We ran r²SCAN on the (101) surface of LiY2Mg2AlB12 (Pmc21) and found that its surface energy is 2.11 J/m2.